Task: estimate the B3LYP-D4/C-PCM result for the second transition state in the aqueous cleavage of the Si-O bond of Si(CH3)2F-OSiH3 (a cluster model of a low-k organosilicate) by HF (3 further explicit waters, etchant at 1 mol/L, associative path; at this point: Si-O breaks and H transfer).
Answer: d(Si–O) for the bond to the leaving group 1.962 angstrom and magnitude of the imaginary vibrational frequency 305 cm⁻¹

Q: What does B3LYP-D4/C-PCM give for the first transition state in the aqueous cleavage of the Si-O bond of SiF2-O in the ring SiF2O(SiH2O)4 (a cluster model of SiO2) by F⁻ (3 further explicit waters, etchant at 1 mol/L, associative path; at this point: Si-F forms)?
A: The d(Si–O) for the bond to the leaving group is 1.610 angstrom, the magnitude of the imaginary vibrational frequency is 149 cm⁻¹, the forming Si–F bond distance is 2.354 angstrom and the entering group–reaction centre–leaving group angle is 80 °.

Task: estimate the B3LYP-D4/C-PCM result for the second transition state in the aqueous cleavage of the Si-O bond of Si(OSiH3)2(OH)-OSiH3 (a cluster model of SiO2) by acid hydrolysis with H3O⁺ (3 further explicit waters, etchant at 1 mol/L, associative path; at this point: H transfer).
Answer: d(Si–O) for the bond to the leaving group 1.827 angstrom and magnitude of the imaginary vibrational frequency 479 cm⁻¹

Task: estimate the B3LYP-D4/C-PCM result for the second transition state in the aqueous cleavage of the Si-O bond of Si(OH)3-OSO2OH (a cluster model of SiO2 in sulfuric acid) by OH⁻ (3 further explicit waters, etchant at 1 mol/L, associative path; at this point: Si-O breaks and 2 H transfers).
Answer: d(Si–O) for the bond to the leaving group 1.964 angstrom and magnitude of the imaginary vibrational frequency 428 cm⁻¹

Q: What does B3LYP-D4/C-PCM give for the second intermediate in the aqueous cleavage of the Si-O bond of Si(OSiH3)F2-OSiH3 (a cluster model of SiO2) by HF (6 further explicit waters, etchant at 1 mol/L, associative path; at this point: adduct)?
A: The d(Si–O) for the bond to the leaving group is 1.771 angstrom.

Task: estimate the B3LYP-D4/C-PCM result for the fourth transition state in the aqueous cleavage of the Si-O bond of Si(OSi(OH)3)(OH)2-OSi(OH)3 (a cluster model of SiO2) by HF with H3O⁺ (3 further explicit waters, etchant at 1 mol/L, its parts already together, associative path; at this point: Si-O breaks).
Answer: d(Si–O) for the bond to the leaving group 2.231 angstrom and magnitude of the imaginary vibrational frequency 102 cm⁻¹

Task: estimate the B3LYP-D4/C-PCM result for the second intermediate in the aqueous cleavage of the Si-O bond of Si(NHSiH3)2(OH)-OSiH3 (a cluster model of silicon oxynitride) by water (helped by H3PO4) (3 further explicit waters, etchant at 1 mol/L, associative path; at this point: adduct).
Answer: d(Si–O) for the bond to the leaving group 1.662 angstrom

Q: What does B3LYP-D4/C-PCM give for the second intermediate in the aqueous cleavage of the Si-O bond of Si(OSiH3)(OH)2-OSiH3 (a cluster model of SiO2) by water (helped by HF) (3 further explicit waters, etchant at 1 mol/L, associative path; at this point: adduct)?
A: The d(Si–O) for the bond to the leaving group is 1.649 angstrom.

Task: estimate the B3LYP-D4/C-PCM result for the intermediate for Si-O bond breaking in SiO₂ wet etching by aqueous F⁻ (cluster model Si(OH)₃-OSiH₃) (3 further explicit waters, etchant at 1 mol/L, associative path; at this point: adduct).
Answer: d(Si–O) for the bond to the leaving group 1.741 angstrom, new Si–F bond length 1.765 angstrom and angle of the new bond relative to the bond to the leaving group 180 °

Task: estimate the B3LYP-D4/C-PCM result for the third intermediate in the aqueous cleavage of the Si-O bond of Si(OH)2F-OSiH3 (a cluster model of SiO2) by water (helped by acetic acid) (3 further explicit waters, etchant at 1 mol/L, associative path; at this point: adduct).
Answer: d(Si–O) for the bond to the leaving group 1.888 angstrom

Q: What does B3LYP-D4/C-PCM give for the third transition state in the aqueous cleavage of the Si-O bond of SiF3-OB(OH)2 (a cluster model of borosilicate glass) by HF (3 further explicit waters, etchant at 1 mol/L, associative path; at this point: H transfer)?
A: The d(Si–O) for the bond to the leaving group is 1.827 angstrom and the magnitude of the imaginary vibrational frequency is 545 cm⁻¹.

Q: What does B3LYP-D4/C-PCM give for the second activated complex formed as water breaks the Si–O bond of Si(OSiH₃)₂(OCH₃)-OSiH₃ (a cluster mimicking SiO₂) with the help of H₃PO₄ in an aqueous medium (3 further explicit waters, etchant at 1 mol/L, associative path; at this point: H transfer)?
A: The d(Si–O) for the bond to the leaving group is 1.630 angstrom and the magnitude of the imaginary vibrational frequency is 405 cm⁻¹.

Task: estimate the B3LYP-D4/C-PCM result for aqueous Si(OH)2(O⁻)-OSiH3 (before any attack on the bond shown by the dash) (remark: continuum solvation is poor at so high a charge).
Answer: d(Si–O) for the bond to the leaving group 1.664 angstrom

Task: estimate the B3LYP-D4/C-PCM result for the third intermediate in the aqueous cleavage of the Si-O bond of SiF-O at a corner of the cage Si4O6, whose other corners bear H (a cluster model of SiO2) by acid hydrolysis with H3O⁺ (3 further explicit waters, etchant at 1 mol/L, associative path; at this point: adduct).
Answer: d(Si–O) for the bond to the leaving group 1.922 angstrom

Q: What does B3LYP-D4/C-PCM give for the second transition state in the aqueous cleavage of the Si-O bond of SiH(OH)2-OSiH3 (a cluster model of hydrogen silsesquioxane) by OH⁻ (3 further explicit waters, etchant at 1 mol/L, associative path; at this point: Si-O breaks)?
A: The d(Si–O) for the bond to the leaving group is 2.274 angstrom and the magnitude of the imaginary vibrational frequency is 155 cm⁻¹.

Task: estimate the B3LYP-D4/C-PCM result for the first transition state in the aqueous cleavage of the Si-O bond of Si(CH3)(OH)2-OH (a cluster model of a low-k organosilicate) by H3PO4 (3 further explicit waters, etchant at 1 mol/L, associative path; at this point: Si-O forms and H transfer).
Answer: d(Si–O) for the bond to the leaving group 1.674 angstrom, magnitude of the imaginary vibrational frequency 458 cm⁻¹, forming Si–O bond distance 1.975 angstrom and entering group–reaction centre–leaving group angle 91 °

Q: What does ωB97X-D3(BJ) give for the gas-phase reaction Si(OCH3)3(CH2CH2CH3) + Si(OH)(NH2)3 → Si(NH2)3(OSi(OCH3)2(CH2CH2CH3)) + CH3OH (second reactant: a molecular model of a silanol on nitride; surface modeled: silicon nitride)?
A: The bond length r(Si–O) (reactant 1, reacting bond) is 1.64 angstrom, the first-reactant Mayer bond order for the Si–O bond that undergoes reaction is 1.21, the Hirshfeld charge of Si in the first reactant is 0.51 e, the H–O bond length (reacting bond, second reactant) is 0.96 angstrom and the Mayer bond order of the second reactant's reacting hydrogen–oxygen bond is 0.94.

Task: estimate the B3LYP-D4/C-PCM result for the first transition state in the aqueous cleavage of the Si-O bond of Si(OSiH3)2(OH)-OSiH3 (a cluster model of SiO2) by acid hydrolysis with H3O⁺ (3 further explicit waters, etchant at 1 mol/L, associative path; at this point: Si-O forms).
Answer: d(Si–O) for the bond to the leaving group 1.672 angstrom, magnitude of the imaginary vibrational frequency 98 cm⁻¹, forming Si–O bond distance 2.250 angstrom and entering group–reaction centre–leaving group angle 178 °

Task: estimate the B3LYP-D4/C-PCM result for the intermediate in the aqueous cleavage of the Si-O bond of Si(NH2)3-OSiH3 (a cluster model of silicon oxynitride) by F⁻ (3 further explicit waters, etchant at 1 mol/L, associative path; at this point: adduct).
Answer: d(Si–O) for the bond to the leaving group 1.777 angstrom, new Si–F bond length 1.770 angstrom and angle of the new bond relative to the bond to the leaving group 180 °

Q: What does B3LYP-D4/C-PCM give for the first transition state in the aqueous cleavage of the Si-O bond of SiF-O at a corner of the cube Si8O12, whose other corners bear H (a cluster model of SiO2) by water (3 further explicit waters, in pure water, associative path; at this point: Si-O forms)?
A: The d(Si–O) for the bond to the leaving group is 1.627 angstrom, the magnitude of the imaginary vibrational frequency is 125 cm⁻¹, the forming Si–O bond distance is 2.232 angstrom and the entering group–reaction centre–leaving group angle is 83 °.

Q: What does B3LYP-D4/C-PCM give for the intermediate in the aqueous cleavage of the Si-O bond of Si(OH)F2-OSiH3 (a cluster model of SiO2) by water (helped by ethylenediamine) (3 further explicit waters, etchant at 1 mol/L, associative path; at this point: adduct)?
A: The d(Si–O) for the bond to the leaving group is 1.684 angstrom.

Q: What does B3LYP-D4/C-PCM give for the 1st TS of Si-O scission in SiO₂ wet etching (etchant HF, water solvent, cluster model Si(OH)₃-OSi(OSiH₃)₃) (3 further explicit waters, etchant at 1 mol/L, associative path; at this point: Si-F forms and 3 H transfers)?
A: The d(Si–O) for the bond to the leaving group is 1.687 angstrom, the magnitude of the imaginary vibrational frequency is 176 cm⁻¹, the forming Si–F bond distance is 2.120 angstrom and the entering group–reaction centre–leaving group angle is 177 °.

Q: What does B3LYP-D4/C-PCM give for the second transition state in the aqueous cleavage of the Si-O bond of Si(OH)3-OSi(OH)3 (a cluster model of SiO2) by water (helped by NH4⁺) (3 further explicit waters, etchant at 1 mol/L, associative path; at this point: H transfer)?
A: The d(Si–O) for the bond to the leaving group is 1.673 angstrom and the magnitude of the imaginary vibrational frequency is 487 cm⁻¹.

Q: What does B3LYP-D4/C-PCM give for the second intermediate in the aqueous cleavage of the Si-O bond of Si(OH)3-OSiH3 (a cluster model of SiO2) by water (helped by NH4⁺) (3 further explicit waters, etchant at 1 mol/L, associative path; at this point: adduct)?
A: The d(Si–O) for the bond to the leaving group is 2.018 angstrom.